Calculated properties

rev-vdW-DF2 run on YZnTlC2 (space group P-4m2), on the lattice of ScZnTlC2 finished: calculated band-gap energy = 0.00 eV